Calculated properties

beta-gallia, H_i-S_O complex, charge +1, at a 3-fold site of O, C1 symmetry, local vibrational mode: the highest of 2, mainly a stretch of O-H by RPBE at r2SCAN's lattice (remark: the structure may be metastable in r2SCAN; rough, as the stretch pulls hard on its neighbours) -> vibrational frequency in the harmonic approximation 3369 cm^-1
AlCl3 on clean Ta-terminated θ-TaN(0001), non-dissociative adsorption, θ = 1.12 nm⁻² by vdW-DF2 (remark: the surface is metastable, as it has a lower form; at best metastable, as a reacted form is lower in r2SCAN+rVV10) -> shortest bond length between an Al atom of the adsorbate and an Ta atom of the surface 2.86 Å
otherwise H-terminated Si(001)-(2×1) with rebonded SB steps, reaction SbCl3(g) → SbCl2* + Cl* (dissociative adsorption) at two neighbouring rebonded atoms at a step's foot (bare Si and bare Si), 4.73 nm² supercell by r2SCAN+rVV10 (remark: this method missed its lab check on barriers; no saddle was found) -> ΔE‡ (from the start of the path) 0.00 eV
an isolated pair of neutral Be and Pt atoms, lowest electronic state found, relative to the separate atoms by scalar-relativistic Hartree-Fock (remark: not checked against measurements; lacks spin-orbit coupling, which matters here) -> potential energy of interaction with the atoms 1.3 Å apart 7.584 eV, potential energy of interaction with the atoms 1.4 Å apart 3.909 eV, potential energy of interaction with the atoms 1.5 Å apart 1.632 eV, potential energy of interaction with the atoms 1.6 Å apart 0.265 eV